DFT results

| Crystal | System | Method | Remark | Result |
|---|---|---|---|---|
| Ti_4 cluster on α-cristobalite SiO2(101) with 4.9 single silanols per nm² | lowest-energy isomer identified, without surface reaction | r2SCAN+rVV10 | this method missed its lab check; may include a change of the surface itself; rests on an intact structure that is metastable against reacting with the surface | energy gain per atom on clustering of isolated adatoms (positive if clustering is favorable) 1.63 eV; single-atom removal energy, referenced to an isolated adatom on the surface 2.51 eV; per-atom energy with the bulk metal as zero 2.29 eV; binding energy per atom relative to free atoms (positive = bound) 2.58 eV; ΔE of fission into supported clusters of size 2 and 2 1.20 eV |
| Cu3/Co(0001) | lowest-energy isomer identified, without surface reaction | RPBE | the same calculation in r2SCAN+rVV10 missed its lab check | energy gain per atom on clustering of isolated adatoms (positive if clustering is favorable) 0.17 eV; single-atom removal energy, referenced to an isolated adatom on the surface 0.35 eV; per-atom energy with the bulk metal as zero 0.35 eV; binding energy per atom relative to free atoms (positive = bound) 2.69 eV |